Computed values

compound & space group & functional & result \\
\hline
ordered Na0.5Li0.5CuO2 & Cm & r²SCAN with spin–orbit coupling & spin splitting of the valence band 6 meV; spin-orbit-induced spin splitting in the conduction band 3 meV \\
bismuth tantalate & Pnc2 & r²SCAN with spin–orbit coupling & spin splitting of the valence band 51 meV; spin-orbit-induced spin splitting in the conduction band 300 meV \\
Tl2PbBeCl6 & R3 & r²SCAN with spin–orbit coupling & spin splitting of the valence band 0.00 meV; k-linear spin-splitting coefficient of the valence band 0.05 eV Å; spin-orbit-induced spin splitting in the conduction band 59 meV; CB spin-splitting coefficient α 0.26 eV Å \\
KTP-type rubidium titanyl phosphate & - & r²SCAN with spin–orbit coupling & spin splitting of the valence band 0.00 meV; spin-orbit-induced spin splitting in the conduction band 0.00 meV \\
lithium beryllium phosphate & I-4 & r²SCAN with spin–orbit coupling & spin splitting of the valence band 5 meV; spin-orbit-induced spin splitting in the conduction band 0.00 meV \\
Ac(NO3)(OH)2 & P21 & r²SCAN with spin–orbit coupling & spin splitting of the valence band 61 meV; k-linear spin-splitting coefficient of the valence band 0.24 eV Å; spin-orbit-induced spin splitting in the conduction band 6 meV; CB spin-splitting coefficient α 0.09 eV Å \\
CsGeH3 & Pnma & r²SCAN with spin–orbit coupling & spin splitting of the valence band 0.00 meV; k-linear spin-splitting coefficient of the valence band 0.00 eV Å; spin-orbit-induced spin splitting in the conduction band 0.00 meV; CB spin-splitting coefficient α 0.00 eV Å \\
CaLaCuTeS2 & Cmcm & r²SCAN with spin–orbit coupling & spin splitting of the valence band 0.00 meV; k-linear spin-splitting coefficient of the valence band 0.00 eV Å; spin-orbit-induced spin splitting in the conduction band 0.00 meV; CB spin-splitting coefficient α 0.00 eV Å \\
BiAsTeSe2 & R3m & r²SCAN with spin–orbit coupling & spin splitting of the valence band 56 meV; k-linear spin-splitting coefficient of the valence band 2.0 eV Å; spin-orbit-induced spin splitting in the conduction band 14 meV; CB spin-splitting coefficient α 1.1 eV Å \\
NaLiThF6 & P42nm & r²SCAN with spin–orbit coupling & spin splitting of the valence band 33 meV; k-linear spin-splitting coefficient of the valence band 0.19 eV Å; spin-orbit-induced spin splitting in the conduction band 0.00 meV \\
Pb3As2Te6 & R-3m & r²SCAN with spin–orbit coupling & spin splitting of the valence band 0.00 meV; k-linear spin-splitting coefficient of the valence band 0.00 eV Å; spin-orbit-induced spin splitting in the conduction band 0.00 meV; CB spin-splitting coefficient α 0.00 eV Å \\
Fr3Rb2AuSb2 & R-3m & r²SCAN with spin–orbit coupling & spin splitting of the valence band 0.00 meV; k-linear spin-splitting coefficient of the valence band 0.00 eV Å; spin-orbit-induced spin splitting in the conduction band 0.00 meV; CB spin-splitting coefficient α 0.00 eV Å \\
AgMg2AlSe4 & I-42m & r²SCAN with spin–orbit coupling & spin splitting of the valence band 19 meV; spin-orbit-induced spin splitting in the conduction band 0.00 meV \\
Na4Sn4(C2O4)3F6 & P-1 & r²SCAN with spin–orbit coupling & spin splitting of the valence band 0.00 meV; k-linear spin-splitting coefficient of the valence band 0.00 eV Å; spin-orbit-induced spin splitting in the conduction band 0.00 meV; CB spin-splitting coefficient α 0.00 eV Å \\
K3TlLa2O6 & C2/m & r²SCAN with spin–orbit coupling & spin splitting of the valence band 0.00 meV; k-linear spin-splitting coefficient of the valence band 0.00 eV Å; spin-orbit-induced spin splitting in the conduction band 0.00 meV; CB spin-splitting coefficient α 0.00 eV Å \\
BiAlS3 & P21/c & r²SCAN with spin–orbit coupling & spin splitting of the valence band 0.00 meV; k-linear spin-splitting coefficient of the valence band 0.00 eV Å; spin-orbit-induced spin splitting in the conduction band 0.00 meV; CB spin-splitting coefficient α 0.00 eV Å \\